Task: estimate the r2SCAN + T-matrix and Boltzmann transport result for a Cu atom occupying a B lattice site in zincblende BP (charge -2, no free-carrier scattering, 1e20 defects/cm³) (remark: this method missed its lab check on dopants that give free carriers).
Answer: LTC at room temperature with a 20 nm boundary MFP 25.9 W/(m·K), LTC at room temperature with a 100 nm boundary MFP 55.0 W/(m·K) and LTC at room temperature with a 1000 nm boundary MFP 89.8 W/(m·K)

Task: estimate the r2SCAN + T-matrix and Boltzmann transport result for a Mn-on-Ga substitution ($\mathrm{Mn_{Ga}}$) in β-Ga$_{2}$O$_{3}$ (octahedrally coordinated Ga site, +1 charge state, spin with 3 unpaired electrons, without carrier scattering, 1e20 cm⁻³ defects, averaged over crystal directions) (remark: this method missed its lab check on dopants that give free carriers; leaves out scattering by the defect's spin or reorientation).
Answer: κ$_{L}$ (300 K, defect mass perturbation only) 18.6 W/(m·K)

Q: What does r2SCAN + T-matrix and Boltzmann transport give for a Pt-on-In substitution ($\mathrm{Pt_{In}}$) in cubic In$_{2}$O$_{3}$ (S$_{6}$-symmetric In site, q = +2, 1 unpaired electron(s), no free-carrier scattering) (remark: this method missed its lab check on dopants that give free carriers; the defect's scattering is probably a little low; leaves out scattering by the defect's spin or reorientation; sensitive to a small gap between the defect's levels)?
A: The lattice thermal conductivity at room temperature for a defect concentration of 1 × 10¹⁷ cm⁻³ is 13.4 W/(m·K), the 300 K lattice thermal conductivity at a defect density of 1E18 cm-3 is 13.4 W/(m·K), the phonon contribution to the thermal conductivity at room temperature with 1 × 10¹⁹ defects per cm³ is 13.3 W/(m·K), the κ$_{ph}$ (T = 300 K, N$_{def}$ = 1 × 10²⁰ cm⁻³) is 12.3 W/(m·K) and the phonon heat conductivity for 1 × 10²¹ defects per cubic centimeter at room temperature is 8.22 W/(m·K).

Task: estimate the PBEsol (partly with r2SCAN force constants) + T-matrix and Boltzmann transport result for a Pb-on-Si substitution ($\mathrm{Pb_{Si}}$) in beta-Si$_{3}$N$_{4}$ (neutral charge state, isotropic average) (remark: the same calculation in r2SCAN missed its lab check; this method makes the pure crystal's conductivity far too high).
Answer: lattice thermal conductivity at room temperature for a defect concentration of 1 × 10¹⁷ cm⁻³ 162 W/(m·K), 300 K lattice thermal conductivity at a defect density of 1E18 cm-3 152 W/(m·K), phonon contribution to the thermal conductivity at room temperature with 1 × 10¹⁹ defects per cm³ 112 W/(m·K) and κ$_{ph}$ (T = 300 K, N$_{def}$ = 1 × 10²⁰ cm⁻³) 45.5 W/(m·K)

Task: estimate the PBEsol (partly with r2SCAN force constants) + T-matrix and Boltzmann transport result for a H-on-Sb substitution ($\mathrm{H_{Sb}}$) in cubic AlSb (neutral charge state, relaxed off-site H, interstitial-vacancy-like configuration) (remark: the same calculation in r2SCAN missed its lab check; rough, as it's largely extrapolated to long waves; rough, as an atom is too loosely held to be harmonic).
Answer: phonon heat conductivity for 1 × 10²¹ defects per cubic centimeter at room temperature 1.76 W/(m·K)

Task: estimate the PBEsol (partly with r2SCAN force constants) + T-matrix and Boltzmann transport result for a Cr-on-Zn substitution ($\mathrm{Cr_{Zn}}$) in zincite (ZnO) (orientation-averaged, defect charge +2, spin moment 2 μ$_{B}$, neglecting scattering by free electrons and holes) (remark: the same calculation in r2SCAN missed its lab check on dopants that give free carriers; the defect's scattering is probably a little low; leaves out scattering by the defect's spin or reorientation).
Answer: lattice thermal conductivity at room temperature for a defect concentration of 1 × 10¹⁷ cm⁻³ 46.4 W/(m·K), 300 K lattice thermal conductivity at a defect density of 1E18 cm-3 46.2 W/(m·K), phonon contribution to the thermal conductivity at room temperature with 1 × 10¹⁹ defects per cm³ 44.7 W/(m·K), κ$_{ph}$ (T = 300 K, N$_{def}$ = 1 × 10²⁰ cm⁻³) 35.5 W/(m·K) and phonon heat conductivity for 1 × 10²¹ defects per cubic centimeter at room temperature 17.4 W/(m·K)

Q: What does HSE06 (partly with r2SCAN force constants) + T-matrix and Boltzmann transport give for a substitutional Ir atom ($\mathrm{Ir_{Ge}}$) in diamond-cubic Ge [Fd-3m, no. 227] (neutral charge state, 1 unpaired electron, defect concentration 1 × 10²⁰ cm⁻³) (remark: the same calculation in r2SCAN missed its lab check; leaves out scattering by the defect's spin or reorientation; from a small supercell, whose images affect the defect strongly)?
A: The κ$_{L}$ (300 K, defect mass perturbation only) is 43.8 W/(m·K) and the κ$_{L}$ (300 K, defect IFC perturbation only) is 34.3 W/(m·K).

Q: What does r2SCAN + T-matrix and Boltzmann transport give for a Cr interstitial defect ($\mathrm{Cr_{i}}$) in zinc-blende SiC (defect charge +1, spin moment 5 μ$_{B}$, concentration 1·10²⁰ cm⁻³, neglecting scattering by free electrons and holes) (remark: this method missed its lab check on dopants that give free carriers; the defect's scattering is probably a little low; leaves out scattering by the defect's spin or reorientation; may not be converged in the phonon mesh)?
A: The LTC at room temperature with a 20 nm boundary MFP is 27.0 W/(m·K), the LTC at room temperature with a 100 nm boundary MFP is 55.1 W/(m·K) and the LTC at room temperature with a 1000 nm boundary MFP is 95.8 W/(m·K).

Q: What does PBEsol (partly with r2SCAN force constants) + T-matrix and Boltzmann transport give for B on Zn's site in sphalerite ZnTe (charge +1, no free-carrier scattering, 1e20 defects/cm³) (remark: the same calculation in r2SCAN missed its lab check on dopants that give free carriers; the defect's scattering is probably a little low)?
A: The LTC at room temperature with a 20 nm boundary MFP is 2.45 W/(m·K), the LTC at room temperature with a 100 nm boundary MFP is 5.03 W/(m·K) and the LTC at room temperature with a 1000 nm boundary MFP is 10.6 W/(m·K).

Task: estimate the HSE06 (partly with r2SCAN force constants) + T-matrix and Boltzmann transport result for a H interstitial defect ($\mathrm{H_{i}}$) in baddeleyite (ZrO$_{2}$) (1 × 10²⁰ defects per cm³ in the +1 charge state, phonon-carrier scattering not included, axes chosen so that a < b < c) (remark: the same calculation in r2SCAN missed its lab check on dopants that give free carriers; the defect's scattering is probably a little low; the host's anharmonic force constants fit less well than usual).
Answer: κ$_{ph}$ (∥ b, T = 300 K) 11.3 W/(m·K)

Task: estimate the HSE06 (partly with r2SCAN force constants) + T-matrix and Boltzmann transport result for a Co-on-Zn substitution ($\mathrm{Co_{Zn}}$) in ZnInGaO$_{4}$ [R3m, no. 160] (ordered cell, q = +1, 4 unpaired spins, no phonon-electron scattering, n$_{def}$ = 1e20 cm⁻³, isotropic average) (remark: the same calculation in r2SCAN missed its lab check on dopants that give free carriers; the defect's scattering is probably a little low; leaves out scattering by the defect's spin or reorientation; the change in the bonds probably reaches beyond the atoms calculated; the real, disordered material conducts heat much less well).
Answer: LTC at room temperature with a 20 nm boundary MFP 5.44 W/(m·K), LTC at room temperature with a 100 nm boundary MFP 9.50 W/(m·K) and LTC at room temperature with a 1000 nm boundary MFP 15.9 W/(m·K)

Q: What does PBEsol (partly with r2SCAN force constants) + T-matrix and Boltzmann transport give for a Pd-on-Ga substitution ($\mathrm{Pd_{Ga}}$) in α-GaN (neutral charge state, spin moment 3 μ$_{B}$, defect density 1×10²⁰ cm⁻³, orientationally averaged) (remark: the same calculation in r2SCAN missed its lab check; leaves out scattering by the defect's spin or reorientation)?
A: The LTC at room temperature with a 20 nm boundary MFP is 16.3 W/(m·K), the LTC at room temperature with a 100 nm boundary MFP is 35.3 W/(m·K) and the LTC at room temperature with a 1000 nm boundary MFP is 65.4 W/(m·K).